At the harmonic transition-state theory on optB88-vdW//rev-vdW-DF2 level, the reaction Mo(C6H6)2* → Mo(cyclo[CCHCHCHCHCH])(C6H6)* + H* on Mo/N-terminated β-Mo2N(001) (remark: the same calculation in rev-vdW-DF2 missed its lab check on barriers; an adsorbate's ring lies on the surface, and has nearly left its metal) shows a log10 of the backward rate constant in s⁻¹ (300 °C, per site at unit coverages) of -15.4. At the harmonic transition-state theory on RPBE//rev-vdW-DF2 level, the surface reaction Si$_{2}$H$_{6}$_ads → SiH$_{3}$SiH$_{2}$_ads + H_ads on Ru(10-15) with 5.9 × 10¹⁴ cm⁻² of preadsorbed Si (1.35 nm² cell) (remark: an adsorbate has partly split) shows a log10 of the backward rate constant in s⁻¹ (300 °C, per site at unit coverages) of 4.7.